N substituting for O in monoclinic zirconium dioxide [No. 14] (3-fold Zr-coordinated O site, mean distance 2.09 Å, total magnetic moment 0 μB for q = +3 and 1 μB for q = +2, metastable configuration for q = +2) was studied in HISS (remark: one charge is never the lowest (negative U); the spin is unsure; a lower electronic state was found; the carrier changes its orbital on the way; one vibration describes it poorly; the host also self-traps holes; such barriers missed their lab check, and real ones can be far lower), where its classical barrier for hole capture at charge state +2 (configuration-coordinate diagram) equals 0.02 eV.
Within r2SCAN meta-GGA, Tc substituting for Ti in antiferrodistortive STO (total magnetic moment 0 μB for q = +3 and 1 μB for q = +2) (remark: depends on the cell's size; may include a distortion of the host itself; from an extrapolated curve; such barriers missed their lab check, and real ones can be far lower) is found to have an Eb,n (classical, CC diagram, q = +3 before capture) of 0.19 eV.
The complex formed by Sb substituting for Si and a vacant Si site in zinc blende Si0.5Ge0.5 (ordered-alloy cell, N↑ − N↓ equivalent to 1 μB with defect charge 0 and 2 μB with defect charge -1) was studied in DD-r2SCAN (remark: the same atoms are lower as another defect; the spin is unsure; from an extrapolated curve; such barriers missed their lab check, and real ones can be far lower), where its Eb,n (classical, CC diagram, q = 0 before capture) equals 0.97 eV and its classical barrier for hole capture at charge state -1 (configuration-coordinate diagram) equals 0.34 eV.
Within HSE06 hybrid DFT, the complex formed by interstitial C and O in an interstitial position in 4H-silicon carbide (total magnetic moment 1 μB for q = -1 and 0 μB for q = -2) (remark: such barriers missed their lab check, and real ones can be far lower) is found to have an Eb,n (classical, CC diagram, q = -1 before capture) of 0.19 eV, a ΔEb for e⁻ capture (Marcus), initial charge state -1 of 0.08 eV and a ΔEb for h⁺ capture (Marcus), initial charge state -2 of 1.82 eV.
Within r2SCAN meta-GGA, N substituting for O in θ-aluminum oxide [No. 12] (O site type: 3 × Al at mean 1.79 Å, spin polarization 0 μB at q = +1 and 1 μB at q = 0) (remark: such barriers missed their lab check, and real ones can be far lower) is found to have a classical barrier for hole capture at charge state 0 (configuration-coordinate diagram) of 0.42 eV.
Within HSE06 hybrid DFT, Mg substituting for Ti in anatase (titanium dioxide) (total magnetic moment 1 μB for q = -1 and 0 μB for q = -2) (remark: one charge is never the lowest (negative U); the host also self-traps holes; from an extrapolated curve; such barriers missed their lab check, and real ones can be far lower) is found to have a classical barrier for hole capture at charge state -2 (configuration-coordinate diagram) of 0.02 eV and a ΔEb for h⁺ capture (Marcus), initial charge state -2 of 0.04 eV.
The complex formed by C substituting for O and La substituting for Hf in monoclinic hafnia (3-fold Hf-coordinated O site, mean distance 2.08 Å, total magnetic moment 2 μB for q = +1 and 1 μB for q = 0, metastable configuration for q = 0) was studied in HISS (remark: it has rearranged away from the named sites; one charge is never the lowest (negative U); the host also self-traps holes; such barriers missed their lab check, and real ones can be far lower), where its classical barrier for hole capture at charge state 0 (configuration-coordinate diagram) equals 1.12 eV and its ΔEb for h⁺ capture (Marcus), initial charge state 0 equals 1.21 eV.
Within HISS, C substituting for O in rutile tin dioxide [No. 136] (total magnetic moment 0 μB for q = +6 and 1 μB for q = +5) (remark: it has rearranged away from the named sites; the same atoms are lower as another defect; one charge is never the lowest (negative U); an unsure charge correction; such barriers missed their lab check, and real ones can be far lower) is found to have a classical barrier for hole capture at charge state +5 (configuration-coordinate diagram) of 0.23 eV.
Within DD-r2SCAN, Sr substituting for Hf in ordered Hf0.5Zr0.5O2 [No. 7] (total magnetic moment 1 μB for q = +1 and 0 μB for q = 0) (remark: the same atoms are lower as another defect; such barriers missed their lab check, and real ones can be far lower) is found to have an Eb,n (classical, CC diagram, q = +1 before capture) of 2.41 eV.
Within HISS, a Cd substitutional in silicon (Si) (total magnetic moment 1 μB for q = -1 and 0 μB for q = -2) (remark: from an extrapolated curve; such barriers missed their lab check, and real ones can be far lower) is found to have a classical barrier for hole capture at charge state -2 (configuration-coordinate diagram) of 1.77 eV.
Within r2SCAN meta-GGA, the complex formed by a Ge vacancy and Li in an interstitial position in germanium (Ge) (total magnetic moment 2 μB for q = -1 and 1 μB for q = -2) (remark: the spin is unsure; depends on the cell's size; the carrier changes its orbital on the way; less sure for a partly filled level; from an extrapolated curve; such barriers missed their lab check, and real ones can be far lower) is found to have an Eb,n (classical, CC diagram, q = -1 before capture) of 0.17 eV.
Ag on Zn's site next to a vacancy of O in wurtzite ZnO [P63mc] (net spin 1 μB at charge +2 and 0 μB at charge +1) was studied in HSE06 hybrid DFT (remark: one vibration describes it poorly; such barriers missed their lab check, and real ones can be far lower), where its Eb,n (classical, CC diagram, q = +2 before capture) equals 1.11 eV and its classical barrier for hole capture at charge state +1 (configuration-coordinate diagram) equals 0.13 eV.
Within HSE06 hybrid DFT, vanadium substituting for Ga in β-gallium(III) oxide (Ga site type: 6 × O at mean 2.00 Å, spin polarization 1 μB at q = +1 and 2 μB at q = 0) (remark: the host also self-traps holes; such barriers missed their lab check, and real ones can be far lower) is found to have a classical barrier for hole capture at charge state 0 (configuration-coordinate diagram) of 0.51 eV and a ΔEb for h⁺ capture (Marcus), initial charge state 0 of 0.46 eV.
Within HISS, W on In's site next to interstitial O in InGaZnO4 [P2/m] (with its cations ordered, on the In site with 6 O neighbours at a mean 2.19 Å, net spin 1 μB at charge +2 and 0 μB at charge +1, in a metastable form at charge +1) (remark: one charge is never the lowest (negative U); such barriers missed their lab check, and real ones can be far lower) is found to have an Eb,n (classical, CC diagram, q = +2 before capture) of 0.13 eV, a ΔEb for e⁻ capture (Marcus), initial charge state +2 of 0.09 eV and a ΔEb for h⁺ capture (Marcus), initial charge state +1 of 0.00 eV.
Within HSE06 hybrid DFT, Mn on Y's site in cubic Y2O3 [Ia-3] (on the Y site with 6 O neighbours at a mean 2.28 Å, net spin 4 μB at charge +2 and 3 μB at charge +1) (remark: the same atoms are lower as another defect; the host also self-traps holes; such barriers missed their lab check, and real ones can be far lower) is found to have a classical barrier for hole capture at charge state +1 (configuration-coordinate diagram) of 0.21 eV.
Within HSE06 hybrid DFT, Os on Ga's site in zinc-blende GaP [F-43m] (net spin 0 μB at charge +1 and 1 μB at charge 0) (remark: from an extrapolated curve; such barriers missed their lab check, and real ones can be far lower) is found to have an Eb,n (classical, CC diagram, q = +1 before capture) of 1.50 eV.
Within HSE06 hybrid DFT, Co substituting for Zn in zinc blende ZnS [No. 216] (total magnetic moment 3 μB for q = 0 and 2 μB for q = -1) (remark: such barriers missed their lab check, and real ones can be far lower) is found to have an Eb,n (classical, CC diagram, q = 0 before capture) of 0.01 eV and a ΔEb for e⁻ capture (Marcus), initial charge state 0 of 0.01 eV.
Within r2SCAN meta-GGA, Co substituting for Hf in hafnium silicate (HfSiO4) [No. 141] (total magnetic moment 5 μB for q = 0 and 4 μB for q = -1) (remark: the carrier changes its orbital on the way; from an extrapolated curve; such barriers missed their lab check, and real ones can be far lower) is found to have a classical barrier for hole capture at charge state -1 (configuration-coordinate diagram) of 0.00 eV and a ΔEb for h⁺ capture (Marcus), initial charge state -1 of 0.00 eV.
Within HISS, the complex formed by P substituting for Si and a vacant Si site in alpha-quartz silica (total magnetic moment 2 μB for q = +1 and 1 μB for q = 0) (remark: one vibration describes it poorly; such barriers missed their lab check, and real ones can be far lower) is found to have an Eb,n (classical, CC diagram, q = +1 before capture) of 0.80 eV, a ΔEb for e⁻ capture (Marcus), initial charge state +1 of 0.36 eV and a ΔEb for h⁺ capture (Marcus), initial charge state 0 of 0.02 eV.
Within DD-r2SCAN, Rh on In's site in bixbyite In2O3 [Ia-3] (on the In site with 6 O neighbours at a mean 2.18 Å, net spin 2 μB at charge +2 and 1 μB at charge +1) (remark: the carrier changes its orbital on the way; the host also self-traps holes; from an extrapolated curve; such barriers missed their lab check, and real ones can be far lower) is found to have a classical barrier for hole capture at charge state +1 (configuration-coordinate diagram) of 0.00 eV.
The complex formed by Be substituting for Al and a vacant Al site in aluminum nitride (AlN) (total magnetic moment 0 μB for q = -2 and 1 μB for q = -3) was studied in r2SCAN meta-GGA (remark: the spin is unsure; may be a broken-symmetry spin state; the pair isn't bound at some charges; the carrier's state changes on the way, so the curve is extrapolated; from an extrapolated curve; such barriers missed their lab check, and real ones can be far lower), where its Eb,n (classical, CC diagram, q = -2 before capture) equals 1.49 eV.
Within r2SCAN meta-GGA, Ta substituting for Ge in rutile germania (total magnetic moment 0 μB for q = +1 and 1 μB for q = 0) (remark: one charge would lose its carrier to a band; such barriers missed their lab check, and real ones can be far lower) is found to have an Eb,n (classical, CC diagram, q = +1 before capture) of 0.35 eV and a classical barrier for hole capture at charge state 0 (configuration-coordinate diagram) of 1.45 eV.
A vacant Sc site in C-type scandia (Sc site type: 6 × O at mean 2.12 Å, spin polarization 1 μB at q = 0 and 0 μB at q = -1) was studied in HSE06 hybrid DFT (remark: one charge is never the lowest (negative U); such barriers missed their lab check, and real ones can be far lower), where its Eb,n (classical, CC diagram, q = 0 before capture) equals 0.82 eV, its ΔEb for e⁻ capture (Marcus), initial charge state 0 equals 0.77 eV and its ΔEb for h⁺ capture (Marcus), initial charge state -1 equals 0.04 eV.
Within HSE06 hybrid DFT, Pt substituting for Mg in magnesium oxide (MgO) (total magnetic moment 1 μB for q = +1 and 2 μB for q = 0) (remark: a lower electronic state was found; the carrier changes its orbital on the way; such barriers missed their lab check, and real ones can be far lower) is found to have an Eb,n (classical, CC diagram, q = +1 before capture) of 0.30 eV, a ΔEb for e⁻ capture (Marcus), initial charge state +1 of 0.36 eV and a ΔEb for h⁺ capture (Marcus), initial charge state 0 of 0.39 eV.
Within HISS, the complex formed by Ge substituting for Ga and Li substituting for Ga in gallium nitride (GaN) (total magnetic moment 1 μB for q = 0 and 0 μB for q = -1) (remark: such barriers missed their lab check, and real ones can be far lower) is found to have an Eb,n (classical, CC diagram, q = 0 before capture) of 1.06 eV, a ΔEb for e⁻ capture (Marcus), initial charge state 0 of 1.07 eV and a ΔEb for h⁺ capture (Marcus), initial charge state -1 of 0.03 eV.
Within HSE06 hybrid DFT, Sb substituting for Al in rhombohedral LAO (total magnetic moment 0 μB for q = +2 and 1 μB for q = +1) (remark: one charge is never the lowest (negative U); from an extrapolated curve; such barriers missed their lab check, and real ones can be far lower) is found to have an Eb,n (classical, CC diagram, q = +2 before capture) of 0.19 eV, a ΔEb for e⁻ capture (Marcus), initial charge state +2 of 0.18 eV and a ΔEb for h⁺ capture (Marcus), initial charge state +1 of 1.61 eV.